RhAl (CsCl prototype), Σ3 (112)[11̄0] symmetric tilt grain boundary, Sn on Al site, 0.87 nm² per solute atom by GGA-PBEsol (remark: not checked against measurements) → impurity segregation energy at the most favourable site with respect to a substitutional lattice site in bulk RhAl (negative = exothermic) -0.84 eV
reaction Ru(CH2CHCH2)2(cod)* → Ru(CH2CHCH2)(cod)* + CH2CHCH2* on Ru(0001) precovered with 1.9 CH2CHCH2 per nm², 1.59 nm² cell, cod: 1,5-cyclooctadiene by harmonic transition-state theory on RPBE//rev-vdW-DF2 (remark: the path may rise further; a lower path may have been missed; only an estimate, as no saddle converged; may be too fast, as any rise to the separated fragments isn't counted; the reactant is unbound in this method, so this means little) → log10 k_fwd (s⁻¹) at 200 °C 5.6, log10 k_fwd (s⁻¹) at 300 °C 6.9, log10 k_fwd (s⁻¹) at 400 °C 7.9
3C-SiC (F-43m) with Pb on 1.56% of the C sites (7.6×10²⁰ cm⁻³), periodic array of neutral dopants, at the undoped r2SCAN lattice, no spin-orbit coupling by TASK on r2SCAN geometries (remark: not checked against measurements) → change in energy with doping of the lowest level arising from valence band edge splitting -0.134 eV, spectral weight w of the lowest-lying state split from the VB edge 85 %, ΔE on doping of the 2nd-lowest split VBM level 1.293 eV, spectral weight of the second-lowest sublevel of the split valence band edge 11 %
CO* decomposition to C* and O* over iodine-covered Mo(110) (6.2 I adatoms per nm²), lateral cell area: 1.12 nm² by optB88-vdW//rev-vdW-DF2 (remark: the same calculation in rev-vdW-DF2 missed its lab check on clean surfaces' barriers; the barrier may be too high, as the path starts above the reactants' lowest state; any barrier to entering the layer is left out) → apparent activation energy relative to the gas-phase reactant -0.40 eV
wurtzite AlN (P63mc), C on N's site next to Ge on Al's site, charge +1, spin 1/2, about Cs symmetry, nucleus: N with 4 Al at 1.89 to 1.91 Å, 3.02 Å from the atom with the most spin, mean of 2 alike by HSE06 hybrid DFT → p-orbital spin population in the atom's PAW sphere 0.037 electrons
near-interfacial V_Al defect containing 3 added H atoms, a-Al₂O₃ on a-InGaZnO₄, 1.8 Å from interface 1 on the amorphous Al₂O₃ side by HISS (remark: one site in one model; not checked against measurements) → passivation energy with respect to molecular H₂ for EF at midgap of amorphous InGaZnO₄ (exothermic < 0) -8.46 eV
Si₂Cl₆ adsorbed on aminated monoclinic HfO₂(001), with 3.8 bridging NH₂ and 3.8 bridging OH per nm², intact molecule, surface coverage 0.95 nm^-2 by rev-vdW-DF2//r2SCAN+rVV10 (remark: not checked against measurements; the surface is metastable, as it has a lower form) → adsorption energy E_ads (negative = exothermic) -1.31 eV
a single Ag adatom on bare Si(100), with buckled dimers (p(2×2)) by GGA-PBEsol (remark: the same calculation in r2SCAN+rVV10 missed its lab check on metal adatoms) → ΔE_ads from the free atom (negative = exothermic) -2.673 eV